Computed values

orthorhombic Ag1 Au5 Sc6 [Cmmm] / r²SCAN / ε2^inter(0.5 eV): 82 / ε2^inter(0.75 eV): 31 / ε2^inter(1 eV): 13 / ε2^inter(1.25 eV): 7.4 / ε2^inter(1.5 eV): 6.9 / ε2^inter(2 eV): 5.6